Computed values

Crystal & Case & Method & Remark & Result \\
\hline
α-cristobalite SiO2(101) with 4.9 single silanols per nm², after adding 2.5 HCl per nm² & one impact of a neutral 25 eV Ar atom, incident along the normal, aimed at a point 0.1 Å from the highest Si atom, on a line that passes 1.16 Å from H 0.5 Å above the top and 0.81 Å from O 0.1 Å below the top, slab at 0 K & RPBE on r²SCAN geometries & not checked against measurements; a longer run might end differently; one trajectory, not a mean & residual energy change ΔE (relaxed slab and departed species at rest minus unperturbed slab and free projectile) 0.33 eV \\
hydroxylated monoclinic HfO2(-111), with 2.3 terminal OH and 2.3 bridging OH per nm², after 4.6 exchanges per nm² of OH for F & one impact of a neutral 25 eV Ar atom, incident along the normal, on a line that passes 1.81 Å from O 0.2 Å below the top and 0.91 Å from O 1.0 Å below the top, slab at 0 K & r2SCAN meta-GGA & not checked against measurements; one trajectory, not a mean; too near zero to tell its sign & residual energy change ΔE (relaxed slab and departed species at rest minus unperturbed slab and free projectile) 0.00 eV \\
F/Si(100) at a coverage of 13.5 atoms/nm² (starting from the clean p(2×2) buckled-dimer surface) & one impact of a neutral 50 eV Ar atom, normal incidence at 0 K, aimed 0.1 Å off the highest Si, the path missing an F 0.8 Å above the top by 1.30 Å and a second F 0.6 Å above the top by 1.50 Å & r2SCAN meta-GGA & not checked against measurements; the slab is thin for this impact; one trajectory, not a mean & residual energy change ΔE (relaxed slab and departed species at rest minus unperturbed slab and free projectile) 7.22 eV \\
rearranged configuration of F- and NH-bearing amorphous Si3N4 & one impact of a neutral 25 eV Br atom, at normal incidence onto a 0 K slab, aimed 0.1 Å from the highest Si, flight line 0.69 Å from F (height 0.6 Å above the top) and 0.10 Å from Si (depth 0.8 Å below the top) & r2SCAN meta-GGA & not checked against measurements; one trajectory, not a mean; a learned potential made the glass & residual energy change of the relaxed slab with the Br and everything it emitted, at rest, versus the pristine slab and the isolated projectile 4.21 eV \\